First-principles data

hybrid DFT (HSE06) predicts that the (110) surface of Rh3NiGa2 in P4/mmm (4.2 Å film) has a calculated VBM–CBM gap of 0.00 eV.
hybrid DFT (HSE06) gives the (110) surface of Mn$_2$Fe$_3$Pt$_2$Ni$_3$ in P4mm, #99 (3.7 Å film) (remark: not the ground state) a calculated VBM–CBM gap of 0.00 eV.
hybrid DFT (HSE06) gives a freestanding sheet of Cu$_2$CrSe$_4$ in I$\bar{4}$2m, #121 (3 layers) a calculated VBM–CBM gap of 0.90 eV.
HSE12s gives the (110) surface of Ba2CaFeO6 in Fm-3m (5.8 Å film) a calculated VBM–CBM gap of 1.50 eV.
hybrid DFT (HSE06) gives the (101) surface of Nb$_2$Ni in I4/mcm, #140 (11.4 Å film) a calculated VBM–CBM gap of 0.00 eV.
BEEF-vdW predicts that the (10$\bar{1}$0) surface of Sc$_2$InN in P6$_3$/mmc, #194 (14.0 Å film) has a calculated VBM–CBM gap of 0.00 eV.
hybrid DFT (HSE06) gives the (10-10) surface of Ca2Ag6Zn in P-3m1 (10.1 Å film) a calculated VBM–CBM gap of 0.00 eV.
DFT (r2SCAN) gives La3YRu4Pb4Si4 in Cm a calculated VBM–CBM gap of 0.00 eV.
PBE0+SOC gives Cs$_4$BeAsP in R3m, #160 a calculated VBM–CBM gap of 2.22 eV.
r²SCAN+SOC gives LaYInGa in F$\bar{4}$3m, #216 a calculated VBM–CBM gap of 0.00 eV.
DFT-LDA gives the (101) surface of Rh$_3$Si in I4/mcm, #140 (10.8 Å film) a calculated VBM–CBM gap of 0.00 eV.
optB86b-vdW predicts that PbCd3Se4 in Cm has a calculated VBM–CBM gap of 0.88 eV.
hybrid DFT (HSE06) predicts that the (11$\bar{2}$0) surface of ZrNb$_3$N$_4$ in P$\bar{6}$m2, #187 (7.5 Å film) has a calculated VBM–CBM gap of 0.00 eV.
DFT (PBEsol) gives MgLaRhSi$_2$ in I$\bar{4}$m2, #119 a calculated VBM–CBM gap of 0.00 eV.
DFT (r2SCAN) predicts that Zr3US4Se4 in #6 has a calculated VBM–CBM gap of 0.25 eV.
WC predicts that the (100) surface of CrFe$_5$Ni$_6$ in C2/m, #12 (6.1 Å film) (remark: doubtful) has a calculated VBM–CBM gap of 0.00 eV.
DFT (PBEsol) predicts that the (110) surface of Hf$_2$FeCu in Fm$\bar{3}$m, #225 (8.9 Å film) has a calculated VBM–CBM gap of 0.00 eV.
hybrid DFT (HSE06) predicts that the (010) surface of AuGaS2 in Cc (16.8 Å film) has a calculated VBM–CBM gap of 2.58 eV.
HISS gives a sheet of H4NI in P4/nmm (2 layers) a calculated VBM–CBM gap of 5.44 eV.
hybrid DFT (HSE06) predicts that Ti$_2$ZrRh$_3$ in P4/mmm, #123 has a calculated VBM–CBM gap of 0.00 eV.
DFT (r2SCAN) gives Fe2PtPdNi2 in P4/mmm a calculated VBM–CBM gap of 0.00 eV.
MS-PBEl predicts that the (001) surface of ScZr$_2$P in Cmcm, #63 (12.5 Å film) has a calculated VBM–CBM gap of 0.00 eV.
hybrid DFT (HSE06) predicts that the (11$\bar{2}$0) surface of Sc$_2$CS in P6$_3$/mmc, #194 (6.8 Å film) has a calculated VBM–CBM gap of 1.68 eV.
hybrid DFT (HSE06) gives the (010) surface of Rb$_2$TiBr$_4$I$_2$ in C2/m, #12 (3.7 Å film) a calculated VBM–CBM gap of 2.51 eV.
HISS predicts that InBiS$_2$ in C2/m, #12 has a calculated VBM–CBM gap of 0.00 eV.
HLE17 predicts that the (100) surface of SrMgZn2F8 in Cmmm (10.1 Å film) has a calculated VBM–CBM gap of 5.17 eV.
DD-r²SCANH gives Cu3TaSSe3 in R3m a calculated VBM–CBM gap of 2.74 eV.
DFT (r2SCAN) gives the (001) surface of Mn2Pd3Au6 in C2/m (9.8 Å film) a calculated VBM–CBM gap of 0.00 eV.
hybrid DFT (HSE06) predicts that avogadrite (KBF$_4$) has a calculated VBM–CBM gap of 10.27 eV.
HSE06+D3(BJ) predicts that In$_2$Se$_2$S$_3$ in C2/m, #12 has a calculated VBM–CBM gap of 1.40 eV.
rMS-RPBEl gives a (110)-oriented film of ScPtSn (about 9 Å thick, with Au for the outermost Pt) a calculated VBM–CBM gap of 0.00 eV.
hybrid DFT (HSE06) gives the (11$\bar{2}$0) surface of TiTaAlN in P$\bar{6}$m2, #187 (6.0 Å film) a calculated VBM–CBM gap of 0.00 eV.